Calculated properties

Q: What does DFT (PBEsol) give for MgPd$_5$ (R32)?
A: The cell volume per atom is 14.8 Å³/atom.

Task: estimate the r2SCAN+rVV10 result for In$_2$PbCl$_2$Br$_2$ (C2/m) (+1.2% biaxial strain parallel to (001)).
Answer: cell volume per atom 32.7 Å³/atom

Q: What does EAM (force field) give for FePd$_5$ (Cmmm)?
A: The cell volume per atom is 14.2 Å³/atom.

Q: What does DFT (PBEsol) give for Ca$_2$AgBiS$_4$ (P2/m) (remark: doubtful)?
A: The average electron effective mass is 0.32 m_e.

Task: estimate the r2SCAN+SOC result for Hf$_2$In$_2$C (R-3m) (+3% biaxial strain parallel to (0001)).
Answer: theoretical electronic band gap 0.00 eV

Q: What does HLE16 give for C$_{18}$H$_4$Cl$_4$As$_4$S$_4$ (P-1) (remark: doubtful)?
A: The average electron effective mass is 6.03 m_e.

Task: estimate the MACE-MPA-0 (machine-learned potential) result for Ba2HfTaO6 (P4/mmm) (-1% biaxial strain in the (110) plane).
Answer: E(ε) − E(0) 2.861 meV per atom and mean biaxial stress (tension positive) -3.230 GPa

Task: estimate the MACE-MPA-0 (machine-learned potential) result for Al$_7$P$_4$Sb$_3$ (R3m).
Answer: cell volume per atom 24.1 Å³/atom

Task: estimate the hybrid DFT (HSE06) result for Ag$_2$Cu$_2$O$_3$ (I4$_1$/amd) (external pressure of 9 GPa) (remark: doubtful).
Answer: maximum spin magnetic moment on a single atom 0.688 μB

Task: estimate the r2SCAN-L result for Pd$_2$Pt$_7$AuAg (Cm) (+0.5% biaxial strain parallel to (010)).
Answer: DOS within ~0.4 eV of E$_F$ 1.284 states/eV per atom

Task: estimate the HISS result for NiMo$_5$ (Cmmm).
Answer: DOS within ~0.2 eV of E$_F$ 0.698 states/eV per atom

Q: What does hybrid DFT (HSE06) give for InSbSTe2 (Cm)?
A: The theoretical electronic band gap is 0.00 eV.

Task: estimate the r2SCAN+D3(BJ) result for Sr$_2$FeO$_3$Cl (P4/nmm) (using the Ca$_2$FeO$_3$Cl cell parameters).
Answer: average nearest-neighbor distance 2.195 Å and mean radius of the first coordination shell around the strontium site 2.458 Å

Q: What does HSE06+D3 give for C$_5$H$_8$O$_3$ (C2/c)?
A: The average electron effective mass is 3.11 m_e.

Q: What does DFT (r2SCAN) give for KHBr$_2$ (I4/mcm) (under +3% shear between [001] and [100])?
A: The average electron effective mass is 0.36 m_e.

Task: estimate the DFT (PBEsol) result for KNp$_2$Te$_6$ (Immm).
Answer: net spin moment 0.72 Bohr magnetons per atom

Task: estimate the DFT (r2SCAN) result for Tl$_4$MnSnF$_{12}$ (R-3m) (-0.5% biaxial strain parallel to (0001)).
Answer: hole effective mass (harmonic mean over directions) 2.137 m_e, maximum spin magnetic moment on a single atom 2.766 μB, E(ε) − E(0) 0.184 meV per atom and mean biaxial stress (tension positive) -0.150 GPa

Task: estimate the DFT (PBEsol) result for V$_2$MnPd$_9$ (P4/mmm).
Answer: net spin moment 0.47 Bohr magnetons per atom

Task: estimate the HSE12s result for PtSn$_4$ (Ccce) (under +0.75% shear between [010] and [001]).
Answer: DOS within ~0.2 eV of E$_F$ 0.249 states/eV per atom, E(ε) − E(0) 0.144 meV per atom and shear stress τ 0.228 GPa

Task: estimate the HSE06+D3(BJ) result for XeC$_2$O$_4$F$_2$ (C2/m) (external pressure of 1.5 GPa).
Answer: average electron effective mass 1.88 m_e

Q: What does DFT (r2SCAN) give for ZrSnSe$_2$S$_2$ (P-4) (+0.8% biaxial strain parallel to (110))?
A: The E(ε) − E(0) is 0.264 meV per atom and the mean biaxial stress (tension positive) is 0.209 GPa.

Q: What does PET-OMat-S (machine-learned potential) give for In$_3$Ga$_4$PAs$_6$ (R3m)?
A: The C44 is 27.45 GPa, the Poisson's ratio (Hill) is 0.264, the Vickers hardness (empirical model) is 4.583 GPa, the longitudinal wave velocity of the polycrystalline aggregate is 4.324 km s⁻¹, the polycrystalline shear wave velocity is 2.450 km s⁻¹ and the Debye temperature from elastic wave velocities is 274.2 K.

Q: What does DFT (PBEsol) give for Cu$_2$CaGeTe$_4$ (C2)?
A: The relative energy vs. I-42m ordering is 44.88 meV per atom.

Task: estimate the DFT (PBEsol) result for In$_3$Al$_3$PSb$_5$ (Pmm2).
Answer: theoretical electronic band gap 0.00 eV

Q: What does HSE06+BSE give for AgAlGeS$_4$ (I-4)?
A: The binding energy E$_{bind}$ of the lowest momentum-direct exciton is 0.458 eV, the reflectance at 589 nm is 19.54 % and the RI at 589 nm is 2.585.

Task: estimate the PET-MAD-S 1.6 (machine-learned potential) result for BaZnCd$_6$ (P4/mmm).
Answer: Hill-averaged shear modulus G$_H$ 11.37 GPa, Hill Young's modulus E$_H$ 31.21 GPa, C11 57.39 GPa, C12 23.58 GPa, C13 36.17 GPa and C33 69.76 GPa

Q: What does hybrid DFT (HSE06) give for Sr$_2$TaNO$_3$ (Immm) (+3% (001) biaxial strain, out-of-plane dimension fixed) (remark: doubtful: two programs disagree under PBEsol)?
A: The E(ε) − E(0) is 27.26 meV per atom.

Task: estimate the DFT (LDA) result for Pd$_3$Cu$_2$In$_2$ (R-3m) (+1% biaxial strain parallel to (0001)).
Answer: DOS within ~0.2 eV of E$_F$ 0.364 states/eV per atom

Q: What does HSE06+BSE give for RaMnWO$_6$ (P312) (external pressure of 6 GPa)?
A: The binding energy E$_{bind}$ of the lowest momentum-direct exciton is 1.402 eV and the energy of the first bright exciton is 2.254 eV.

Q: What does SevenNet-0 (machine-learned potential) give for PuS (P6$_3$/mmc) (starting prototype: NiAs) (remark: doubtful: it relaxed to a cell whose proportions differ from the given one's by over 8%; without LO-TO splitting)?
A: The maximum zone-center phonon frequency (no LO-TO splitting) is 250 1/cm.

Q: What does SCAN give for gaspéite (NiCO$_3$) (ε = +2% along [1-100], all other strain components zero) (remark: not the ground state)?
A: The net spin moment is 0.40 Bohr magnetons per atom.

Q: What does DFT (LDA) give for NaAl$_2$TaO$_6$ (R-3) (remark: doubtful: it includes the strain energy of another functional's geometry)?
A: The formation enthalpy is -3.13 eV atom⁻¹.